Simulation summary

TiCu2Al (P63/mmc), +1.5% biaxial strain in the (0001) plane, other dimensions held / EAM (force field) / energy relative to the unstrained cell: 4.278 meV/atom / mean in-plane stress, positive in tension: 2.867 GPa
FeCoPdNi (P2/m) / EAM (force field) / volume: 12.2 Å³/atom